Simulation summary

Crystal, Symmetry, Theory, Bader volume averaged over Cs sites [Å3], Bader volume averaged over Si sites [Å3], Bader volume averaged over S sites [Å3]
Cs3 S3 Si1, C2/m, r2SCAN+rVV10, 38.2, 9.6, 36.5